Within LAK on r2SCAN geometries, an O atom (bonded to 1 Ga and 3 Zn; to 1 Ga and 2 Zn without the defect; 2.97 Å from the defect) at interstitial H (charge -1; as H on metal; nearest metals Zn at 1.6 Å, Zn at 1.8 Å, Ga at 3.1 Å, Ga at 3.2 Å and Zn at 3.3 Å) in amorphous gallium-zinc oxide (1:1 Ga:Zn) (remark: such values missed their lab check; a learned potential made the glass; usually not the lowest form at this charge) is found to have a ¹⁷O C_Q of 3.16 MHz.
the protonolysis reaction NbCl5 + CH3C(O)OH → Nb(CH3C(O)O)Cl4 + HCl in the gas phase was studied in ωB97X-D3(BJ), where its S(TS) − S(separated reactants) at 298 K and 1 bar on the singlet spin surface equals -153.4 J/(mol K) and its zero-point energy correction to the activation enthalpy from separated reactants (singlet pathway) equals -8.4 kJ/mol.